1. C8H16N2O6S (C2/c, No. 15): hybrid DFT (HSE06) calculated electronic band gap 4.3 eV
2. YRhGe3 (I4mm, No. 107): DFT (r2SCAN) mean Bader atomic volume of yttrium 16.4 Å3, mean Bader atomic volume of rhodium 20.9 Å3, mean Bader atomic volume of germanium 19.0 Å3
3. Sr2Si5N8 (Pmn21, No. 31): DFT (r2SCAN) effective mass of holes in the a direction 0.95 mₑ, hole eff. mass (b direction) 2.4 mₑ, hole mass parallel to the c-axis 5.1 mₑ
4. CsScSn2Cl8 (P-3, No. 147): r²SCAN+rVV10 calculated minimum vertical gap between the valence and conduction bands 3.20 eV, calculated band gap including spin-orbit coupling 3.18 eV
5. orthorhombic GeS2 (Fdd2): r²SCAN+rVV10 shifted to the HSE06 gap a-axis refractive index at 589 nm 2.38, refractive index at 589 nm for light polarized along b 2.38, n (E ∥ c, λ = 589 nm) 2.32; vs measured: refractive index 2.3 (orthorhombic, single crystal, greatest principal value, yellow light)
6. NaDySe2 (R-3m): r²SCAN+rVV10 (remark: 4f levels left out) formation energy relative to the convex hull 0.0 meV/atom, D_calc 5.70 g/cm3
7. NpOSe (P4/nmm): hybrid DFT (HSE06) calculated band gap in one spin channel 1.44 eV
8. Rb3AuBr6 (Immm, No. 71): hybrid DFT (HSE06) calculated minimum vertical gap between the valence and conduction bands 1.64 eV, calculated band gap including spin-orbit coupling 1.53 eV, calculated direct band gap with SOC 1.60 eV
9. Na2NbBr6 (R-3, No. 148): r²SCAN+rVV10 net spin moment 0.1 Bohr magnetons per atom
10. BiPd2F11 (I4/mcm, No. 140): r²SCAN shifted to the HSE06 gap ordinary refractive index at 589 nm 2.06, n (E ∥ c, λ = 589 nm) 2.00
11. Y(SH)2Cl (P21/m, No. 11): r²SCAN+rVV10 hole eff. mass (b direction) 0.47 mₑ, hole eff. mass (4° from c) 2.4 mₑ, effective hole mass along a direction tilted 4° from the normal to the b–c plane 12 mₑ
12. KMnCrF6 (P-31c, No. 163): r²SCAN+U effective mass of conduction electrons within the a–b plane 19 mₑ
13. CsLaCdTe3 (Cmcm): r²SCAN+rVV10 incompressibility 20 GPa
14. ZrCu (Pnma): DFT (r2SCAN) imaginary part of the interband dielectric function at 3 eV 12, imaginary part of the interband dielectric function at 5 eV 6.8
15. AlB2-type CrB2 (P6/mmm, No. 191): DFT (r2SCAN) ρ × λ (worst axis) 14.2 ×10⁻¹⁶ Ω m²
16. LiSrNiF6 (P-31c, No. 163): r²SCAN+U maximum integrated spin magnetization within an atomic sphere 2.24 μB
17. Sc4O3N (Pm-3m, No. 221): DFT (r2SCAN) imaginary part of the interband dielectric function at 3 eV 0.56, imaginary part of the interband dielectric function at 5 eV 1.5
18. RbNa2Ag3As2 (R-3m): r²SCAN+rVV10 conduction-band effective mass 0.22 mₑ
19. BiMnSnO6 (Pc, No. 7): r²SCAN+U mean Bader atomic volume of bismuth 12.7 Å3, mean Bader atomic volume of manganese 7.9 Å3, mean Bader atomic volume of tin 10.0 Å3, mean Bader atomic volume of oxygen 13.0 Å3
20. Zr2Co2Si (Cmmm): DFT (r2SCAN) ρ × λ (worst axis) 24.8 ×10⁻¹⁶ Ω m²
21. InSn2GeTe4 (P2/m, No. 10): r²SCAN+rVV10 second-order elastic constant C11 80.9 GPa, second-order elastic constant C12 29.4 GPa, second-order elastic constant C13 37.1 GPa, second-order elastic constant C22 78.0 GPa, second-order elastic constant C23 40.5 GPa, second-order elastic constant C33 69.6 GPa
22. Sr2InSn6 (Immm, No. 71): DFT (r2SCAN) In quadrupolar coupling magnitude 411 MHz, highest ν_NQR(In) 68.1 MHz
23. CaMn2C2 (Fddd, No. 70): DFT (r2SCAN) ρ × λ (worst axis) 26.6 ×10⁻¹⁶ Ω m²
24. KCuI2Br6 (P-1, No. 2): r²SCAN+rVV10 NN Cu–Br separation 2.32 Å, NN I–Br separation 2.63 Å, NN K–Br separation 3.22 Å
25. MgFeRh (P4/nmm, No. 129): DFT (r2SCAN) ρ × λ (worst axis) 19.9 ×10⁻¹⁶ Ω m², transport spin polarization Pt 70 %
26. Ti3V3Sb2 (R32, No. 155): DFT (r2SCAN) n(Ti 3d) per atom summed over filled states 3.1, DOS-weighted average of E − EF over occupied Ti 3d states -1.43 eV, n(V 3d) per atom summed over filled states 4.1, DOS-weighted average of E − EF over occupied V 3d states -1.37 eV, n(Sb 5s) per atom summed over filled states 1.5, DOS-weighted average of E − EF over occupied Sb 5s states -10.74 eV
27. Ca5YAg6 (Cmmm, No. 65): DFT (r2SCAN) second-order elastic constant C44 19.3 GPa, second-order elastic constant C55 20.8 GPa, second-order elastic constant C66 15.7 GPa
28. Ba2PdGa5 (Cmcm, No. 63): DFT (r2SCAN) n(Ga 4p) per atom summed over filled states 2.2, DOS-weighted average of E − EF over occupied Ga 4p states -2.71 eV
29. SnCl4·8H2O (C2/c): r²SCAN+rVV10 hole effective mass at 19° from [101] 6.8 mₑ, hole eff. mass (b direction) 14 mₑ, hole effective mass at 4° from [10−1] 15 mₑ
30. C8H10FeN4O6S2 (P-1): r²SCAN+rVV10 second-order elastic constant C45 -3.9 GPa, second-order elastic constant C46 3.6 GPa, second-order elastic constant C56 1.9 GPa
31. Sr2Pd3AuZn4 (P-4m2): DFT (r2SCAN) ρ × λ (worst axis) 35.7 ×10⁻¹⁶ Ω m²
32. Li2PuZr2S6 (C2/m, No. 12): DFT (r2SCAN) ΔEf -1.8 eV/atom